First-principles data

| Formula | Symmetry | Functional | Remark | Highest magnetic moment on any atom [μB] | Magnetization [T] | Absolute value of the spin polarization at EF [%] | E(lowest non-FM order) − E(FM) [meV per magnetic atom] |
|---|---|---|---|---|---|---|---|
| Heusler Co2FeIn | - | r²SCAN | - | 3.06 | 1.22 | 44 | 108 |
| NaSrNbVO6 | I4122 | r²SCAN | the magnetic order is undecided | 0.95 | 0.10 | 100 | 3.3 |